Calculations on the reaction O-H* + Hf(NMe2)4 → O-Hf(NMe2)3* + HNMe2 (Hf(NMe2)4 = tetrakis(dimethylamido)hafnium) at a full inhibitor layer of bis(dimethylamino)dimethylsilane (bound by SiMe2(NMe2)2 + H* → SiC4H12N* + C2H7N; 2.1 per nm²), less one molecule per cell, on amorphous SiO<sub>2</sub> surface with an OH density of 4.1 nm⁻² (1.45 nm² cell, gas at 10 Pa) with transition-state theory on optB88-vdW//r2SCAN+rVV10 (remark: not checked against measurements; from a constrained structure, not a true saddle; one patch of a glass that a learned potential made; the reference layer relaxed to a lower form; the slab has a lower form; with estimated vibrations) yield an Arrhenius activation energy of the surface reaction starting from the adsorbed state at 250 °C of 0.21 eV, a log10 k<sub>fwd</sub> (k<sub>fwd</sub> in s⁻¹, adsorbed reactant) at 250 °C of 7.8, a log10(k_−1/s⁻¹) for the reverse step at 250 °C of 0.9 and a log10 of the fraction of impinging molecules that react at 250 °C of -1.5.